rev-vdW-DF2 gives splitting of chemisorbed WCl5 into adsorbed WCl4 and a chlorine adatom on Si-terminated WSi2(112) with the tetragonal structure (remark: a reactant or product has no intact minimum; further bonds break past the saddle) a tungsten-chlorine distance in the activated complex (bond being broken) of 3.26 angstrom, a magnitude of the imaginary frequency at the transition state in the rigid-slab approximation of 54 1/cm, a Q_ads^TS (Bader, net) of -1.72 e and a ZPVE correction to the forward barrier height of -0.01 eV. rev-vdW-DF2 gives the reaction step from WO2Cl2* and AlH3* to AlH3Cl* and WO2Cl* on the W(110) facet a tungsten-chlorine distance in the activated complex (bond being broken) of 2.59 angstrom, a Cl-Al bond length in the transition state (forming bond) of 2.98 angstrom, a magnitude of the imaginary frequency at the transition state in the rigid-slab approximation of 72 1/cm, a Q_ads^TS (Bader, net) of -1.70 e and a ZPVE correction to the forward barrier height of 0.00 eV.